Computed values

CoS2O6F2 in P-3, two-dimensional crystal, 2-layer by r2SCAN+rVV10 → electron band mass 6.84 m₀
Nb2FeS6 in Cm by BEEF-vdW (remark: doubtful) → electron band mass 0.69 m₀
PtHfS3Se in Pm, two-dimensional crystal, 2-layer by MS-PBEl → electron band mass 0.40 m₀
Ga3In2Sc2N7 in Cm by GGA-PBEsol → electron band mass 0.18 m₀
HfGe2SiO8 in Immm by GGA-PBEsol → electron band mass 0.31 m₀
Zn2HgTe3 in Cc by r2SCAN-L → electron band mass 0.06 m₀
KLaZrSnO6 in I-4 by r²SCAN → electron band mass 0.86 m₀
ordered Ga0.2Al0.8P0.4As0.6 in R3m by LDA → electron band mass 0.34 m₀